Simulation summary

Zr2NbPd (P4/mmm); LDA+SOC; mean density of states in a window of roughly ±0.2 eV centred on EF: 0.837 states/eV per atom; ⟨vF⟩: 3.826 10⁵ m/s
Ta2Cu (I4/mmm, #139); RPA@r2SCAN; E_form: 0.09 eV atom⁻¹
Mg2AuAg (Fm-3m, #225), started as Fm-3m; r²SCAN; electron-phonon coupling constant λ: 0.275; electron mean free path λ (300 K): 22.07 nm
WZrS2Se2 (P3m1, #156); HSE12s; mean density of states in a window of roughly ±0.2 eV centred on EF: 0.203 states/eV per atom
In3AlP2As2 (P3m1, #156), -3% uniaxial strain along [1-100]; AM05; computed electronic band gap: 0.20 eV
Cs2Na2Cd2Te3Se (C2, #5); DD-RSH-CAM; computed electronic band gap: 2.58 eV
Cd2SeTe (Pmm2, #25); r²SCAN; V/N: 31.9 Å3/atom
Sc3RuAg2 (P4/mmm, #123), on the lattice of Sc3RuPt2; HSE; mean density of states in a window of roughly ±0.2 eV centred on EF: 0.483 states/eV per atom